Simulation summary

Ag2SnTe3 (space group Cmc2_1, No. 36) was studied in HSE06 + SOC, where its undoped conductivity over relaxation time (a, 300 K) equals 0.00044 ×10¹⁸ per Ω m s, its undoped conductivity over relaxation time (a, 600 K) equals 0.046 ×10¹⁸ per Ω m s, its undoped conductivity over relaxation time (a, 900 K) equals 0.24 ×10¹⁸ per Ω m s, its undoped conductivity over relaxation time (b, 300 K) equals 0.00057 ×10¹⁸ per Ω m s, its undoped conductivity over relaxation time (b, 600 K) equals 0.056 ×10¹⁸ per Ω m s and its undoped conductivity over relaxation time (b, 900 K) equals 0.32 ×10¹⁸ per Ω m s.